DFT-r2SCAN gives Lu2ScInN [P4/mmm] a density of electronic states g(E) within roughly 0.2 eV on either side of the Fermi level of 0.423 states/eV per atom, a Voigt–Reuss–Hill shear modulus of 81.16 GPa, a VRH-averaged elastic modulus E of 193.6 GPa, a single-crystal elastic constant C11 of 219.8 GPa, a single-crystal elastic constant C12 of 43.42 GPa and a single-crystal elastic constant C13 of 53.70 GPa.
AM05 predicts that dititanium carbide [P-3m1, trigonal] has a density of electronic states g(E) within roughly 0.2 eV on either side of the Fermi level of 0.789 states/eV per atom and a ⟨v_F⟩ of 2.384 10⁵ m/s.